DFT results

Calculations on LiPaAsO [P4/nmm, #129] with DFT-r2SCAN yield a site-resolved magnetic moment (Pa) of 0.73 μ_B, a site-resolved magnetic moment (As) of -0.05 μ_B and a site-resolved magnetic moment (O) of -0.03 μ_B.

With DFT-r2SCAN, we obtain for Ba2Zn2(PO4)2(TeO3) [P2_1/c, #14] a B0 of 54 GPa.

Calculations on Y3Si3O10F [P21/c] with DFT-r2SCAN yield a computed direct band gap of 5.96 eV.

With r²SCAN + SOC, we obtain for Cs5SiAs3 [Pnma, #62] a SOC-induced valence-band spin splitting of 0.00 meV, a valence-band spin-splitting constant of 0.00 eV Å, a spin splitting of the conduction band of 0.00 meV and a spin-splitting coefficient αCB of 0.00 eV Å.